{"compound": "isolated tungsten adatom on the (111) surface of aluminum subjected to 3% tensile biaxial strain", "method": "r2SCAN+rVV10", "remark": "functionals disagree on its spin", "exchange-reaction energy with a surface atom [eV]": -2.535}